r²SCAN+rVV10 run on amorphous HfO2 carrying chemisorbed O-Co(C5H5)* (from CoCp2 + O-H*, CpH eliminated), 6.7 OH per nm², reaction Co(C5H5)* + H2 → CoH(C5H5)* + H* (with that H on an atom that held the fragment), slab cell with a surface area of 1.19 nm² (remark: not checked against measurements; one patch of a glass that a learned potential made; the precursor's own reaction is doubtful; the reference surface relaxed to a lower form) finished: reaction barrier from the adsorbed state = 0.72 eV, ETS − E(separated reactants) = 0.65 eV, ΔE_rxn (separated reactants → adsorbed products, surface annealed) = 0.26 eV